Calculations on Al(CH3CH(CH2)CH3)Cl2 adsorbed on Al-terminated Ni2Al3(10-11) with detailed balance with unit sticking on optB88-vdW//rev-vdW-DF2 (remark: the same calculation in rev-vdW-DF2 missed its lab check on binding energies) yield a log10(k_des/s⁻¹) at 200 °C of -9.2, a log10(k_des/s⁻¹) at 300 °C of -4.5 and a log10(k_des/s⁻¹) at 400 °C of -1.2.
With detailed balance with unit sticking on optB88-vdW//rev-vdW-DF2, we obtain for Al(C2H5)2(dmap) adsorbed on Al/Cu-terminated η2-CuAl(001) (axes b < c < a) (dmap: 1-dimethylamino-2-propoxide) (remark: the same calculation in rev-vdW-DF2 missed its lab check on binding energies) a log10(k_des/s⁻¹) at 200 °C of -3.9, a log10(k_des/s⁻¹) at 300 °C of 0.1 and a log10(k_des/s⁻¹) at 400 °C of 2.9.
Calculations on Al(MeCp)Cl2 adsorbed on Al-terminated D023-ZrAl3(110) with detailed balance with unit sticking on optB88-vdW//rev-vdW-DF2 (remark: the same calculation in rev-vdW-DF2 missed its lab check on binding energies) yield a log10(k_des/s⁻¹) at 200 °C of -7.1, a log10(k_des/s⁻¹) at 300 °C of -2.8 and a log10(k_des/s⁻¹) at 400 °C of 0.2.
Calculations on Al(CH3CH(CH2)CH3)F2 adsorbed on Al-terminated NiAl(100) with detailed balance with unit sticking on r²SCAN+rVV10//rev-vdW-DF2 (remark: the same calculation in rev-vdW-DF2 missed its lab check on binding energies) yield a log10(k_des/s⁻¹) at 200 °C of -13.2, a log10(k_des/s⁻¹) at 300 °C of -7.8 and a log10(k_des/s⁻¹) at 400 °C of -4.0.
Calculations on CHCOH adsorbed on Al/Ru-terminated RuAl(110) with detailed balance with unit sticking on rev-vdW-DF2 (remark: this method missed its lab check on binding energies) yield a log10(k_des/s⁻¹) at 200 °C of -17.6, a log10(k_des/s⁻¹) at 300 °C of -11.4 and a log10(k_des/s⁻¹) at 400 °C of -7.0.
Calculations on Al(N(CH3)2)2Cl adsorbed on Al/Cu-terminated θ-CuAl2(101) with detailed balance with unit sticking on r²SCAN+rVV10//rev-vdW-DF2 (remark: the same calculation in rev-vdW-DF2 missed its lab check on binding energies) yield a log10(k_des/s⁻¹) at 200 °C of -9.3, a log10(k_des/s⁻¹) at 300 °C of -4.3 and a log10(k_des/s⁻¹) at 400 °C of -0.8.